Compound & Symmetry & Functional & L* value & CIE 1976 a* coordinate & b* coordinate in CIELAB colour space & Colour coordinate C* (CIELAB) \\
\hline
MoFeSi & F-43m & r2SCAN & 82 & 4 & 6 & 7 \\